HfO₂ (polar orthorhombic Pca2₁) doped with Y on 6.25% of the cation sublattice and charge-balanced by vacancies on 1.56% of O sites, polar-phase (111) in-plane lattice, ε∥ = +2%, this phase in its lowest-energy epitaxial orientation, single quasirandom Hf₃₀Y₂O₆₃ supercell / DFT (r2SCAN) (remark: not checked against measurements) / shortest lattice parameter of the pseudocubic cell 5.090 Å / intermediate axis length of the pseudocubic unit cell 5.121 Å / longest cell edge in the pseudocubic setting 5.305 Å
tetragonal P42/nmc ZrO₂ with Sn substituting 6.25% of the cations, polar-phase (111) in-plane lattice, ε∥ = 0%, this phase in its lowest-energy epitaxial orientation, single quasirandom Zr₃₀Sn₂O₆₄ supercell / DFT-LDA (remark: not checked against measurements) / shortest lattice parameter of the pseudocubic cell 5.031 Å / intermediate axis length of the pseudocubic unit cell 5.037 Å / longest cell edge in the pseudocubic setting 5.141 Å
(Al,Gd):HfO₂, tetragonal P42/nmc, 6.25% Al plus 6.25% Gd cation-site substitution with compensating vacancies on 3.12% of O sites, fully relaxed, single Hf₂₈Al₂Gd₂O₆₂ SQS / DFT-LDA (remark: not checked against measurements; the tetragonal cell is distorted, and is tetragonal only on average) / shortest lattice parameter of the pseudocubic cell 5.034 Å / intermediate axis length of the pseudocubic unit cell 5.038 Å / longest cell edge in the pseudocubic setting 5.089 Å
La-doped antipolar orthorhombic Pbca Hf₀.₅Zr₀.₅O₂ with 12.5% La on the cation sites and 3.12% charge-compensating O vacancies on the O sites, polar-phase (001) in-plane lattice, ε∥ = -2%, this phase in its lowest-energy epitaxial orientation, single quasirandom Hf₁₄Zr₁₄La₄O₆₂ supercell / DFT (r2SCAN) (remark: not checked against measurements) / shortest lattice parameter of the pseudocubic cell 5.023 Å / intermediate axis length of the pseudocubic unit cell 5.202 Å / longest cell edge in the pseudocubic setting 5.325 Å
HfO₂ (polar orthorhombic Pca2₁) doped with Gd on 6.25% of the cation sublattice and charge-balanced by vacancies on 1.56% of O sites, polar-phase (001) in-plane lattice, ε∥ = +2%, this phase in its lowest-energy epitaxial orientation, single quasirandom Hf₃₀Gd₂O₆₃ supercell / DFT (PBEsol) (remark: not checked against measurements) / shortest lattice parameter of the pseudocubic cell 4.979 Å / intermediate axis length of the pseudocubic unit cell 5.137 Å / longest cell edge in the pseudocubic setting 5.352 Å
Ti-doped polar orthorhombic ZrO₂ (Pca2₁) with Ti on 12.5% of cation sites, polar-phase (001) in-plane lattice, ε∥ = +2%, this phase in its lowest-energy epitaxial orientation, single quasirandom Zr₂₈Ti₄O₆₄ supercell / DFT-LDA (remark: not checked against measurements) / shortest lattice parameter of the pseudocubic cell 4.921 Å / intermediate axis length of the pseudocubic unit cell 5.071 Å / longest cell edge in the pseudocubic setting 5.289 Å
Sr-doped antipolar orthorhombic Pbca Hf₀.₅Zr₀.₅O₂ with 3.12% Sr on the cation sites and 1.56% charge-compensating O vacancies on the O sites, polar-phase (111) in-plane lattice, ε∥ = +3%, this phase in its lowest-energy epitaxial orientation, single quasirandom Zr₁₆Hf₁₅SrO₆₃ supercell / DFT (r2SCAN) (remark: not checked against measurements) / shortest lattice parameter of the pseudocubic cell 5.124 Å / intermediate axis length of the pseudocubic unit cell 5.160 Å / longest cell edge in the pseudocubic setting 5.329 Å
Hf₀.₅Zr₀.₅O₂ (polar orthorhombic Pca2₁) doped with Ga on 12.5% of the cation sublattice and charge-balanced by vacancies on 3.12% of O sites, polar-phase (001) in-plane lattice, ε∥ = 0%, this phase in its lowest-energy epitaxial orientation, single quasirandom Hf₁₄Zr₁₄Ga₄O₆₂ supercell / DFT (r2SCAN) (remark: not checked against measurements) / shortest lattice parameter of the pseudocubic cell 5.027 Å / intermediate axis length of the pseudocubic unit cell 5.075 Å / longest cell edge in the pseudocubic setting 5.272 Å